compound & system & method & remark & O 1s BE shift referenced to the mean over O sites in the pristine host [eV] \\
\hline
β-gallium sesquioxide & atom: O with 4 Ga at 1.87 to 2.08 Å & r2SCAN ΔSCF & such values missed their lab check & 0.10 \\